Calculated properties

(100) HfTiV2O8 surface (space group Cmmm), 9.7 Å film
functional: r²SCAN+rVV10
density of states within about 0.2 eV of the Fermi energy: 0.092 states/eV per atom
spin polarization near the Fermi level: 100 %
largest on-site spin moment: 0.913 μB